We ran RPBE//rev-vdW-DF2 on AlCl adsorbed on Co(0001) (surface cell area 0.85 nm²) (remark: not checked against measurements) and found that its coverage-averaged adsorption energy at 1.2/nm², per adsorbate, negative when stable is -2.24 eV, its coverage-averaged adsorption energy at 5.9/nm², per adsorbate, negative when stable is -2.19 eV, its coverage-averaged adsorption energy at 7.1/nm², per adsorbate, negative when stable is -2.18 eV, its coverage-averaged adsorption energy at 8.2/nm², per adsorbate, negative when stable is -2.13 eV, its coverage-averaged adsorption energy at 9.4/nm², per adsorbate, negative when stable is -2.08 eV and its coverage-averaged adsorption energy at 10.6/nm², per adsorbate, negative when stable is -1.87 eV. When wurtzite Ga0.75Sc0.25N with 25% Al on the cation sublattice (zero pressure, one Ga24Sc12Al12N48 SQS) is calculated with r2SCAN+rVV10, the cell volume divided by the number of cation sites is 23.48 Å^3, the ratio of the c to the a lattice parameter is 1.577 and the mean internal coordinate u is 0.3859.